Calculated properties

When a regular N atom near the interface of nitrided SiO2 on the polar faces of 4H-SiC (1.0 Å into the 4H-SiC from interface 2, the C face, (000-1), of 4H-SiC against nitrided SiO2, total charge +1, reaction: H in a bond of the channel → H on the interface's N) is calculated with r2SCAN (remark: one path at one site in one model; the reactants have a lower arrangement; not checked against measurements), the forward barrier is 0.47 eV and the reaction energy (final less initial state) is -0.30 eV.